First-principles data

AgZnCrF6 (space group P-31c)
functional: r2SCAN+U
incompressibility: 57 GPa